| crystal | space group | functional | volume [Å^3/atom] |
|---|---|---|---|
| LiGaTeS | Pna21 | r2SCAN+rVV10 | 24 |